First-principles data

Y2CoIn8 [Cmmm], hafnium substitutional on yttrium (HfY), 1 in 6 / GGA-PBEsol / electronic density of states near the Fermi level (within about 0.4 eV): 0.408 states/eV per atom
Sr2MgAg3Bi4 [P-4m2], neutral native magnesium interstitial (Mg_i), 30-atom cell / TASK / electronic density of states near the Fermi level (within about 0.4 eV): 0.237 states/eV per atom
RuWO5 [Pmma] / HSE03 / electronic density of states near the Fermi level (within about 0.4 eV): 0.199 states/eV per atom
B2 TiCo [Pm-3m], silver substitutional on titanium (AgTi), 1 in 16 / r²SCAN+rVV10 / electronic density of states near the Fermi level (within about 0.4 eV): 0.532 states/eV per atom / DOS spin polarization near E_F: 65.98 % / net magnetic moment of the simulation cell (spin only): 12.52 Bohr magnetons / largest on-site spin moment: 1.378 Bohr magnetons